First-principles data

Sr2ZnPdO5 [Cmc21], Zn on Pd's site, in equilibrium with the phases into which the crystal would decompose | r2SCAN with HSE06 band edges (remark: further charges may be stable) | E_form at the VBM (q = 0): 2.49 eV | E_form at the VBM (q = -1): 2.93 eV | E_form at the VBM (q = -2): 3.69 eV
WOBr4 [I4], Se on Br's site | r2SCAN+rVV10 with HSE06 band edges (remark: further charges may be stable) | E(+/3+) - E_VBM: 0.46 eV | E_CBM - E(+/3+): 1.34 eV | E(0/+) - E_VBM: 1.14 eV | E_CBM - E(0/+): 0.66 eV | E(−/0) - E_VBM: 1.19 eV | E_CBM - E(−/0): 0.62 eV
Ge₃As₂P [C2/m, monoclinic] | r2SCAN+rVV10 | energy of exfoliation: 19.0 meV/Å² | exfoliation energy: 65 meV/atom | ionisation energy of the monolayer: 5.69 eV | single-layer electron affinity: 3.79 eV
pyrochlore-type Sc₂Si₂O₇, native oxygen interstitial, in the growth regime where the defect forms most readily | r2SCAN with HSE06 band edges (remark: further charges may be stable) | formation energy ΔEf with the Fermi level at the center of the bandgap: 4.24 eV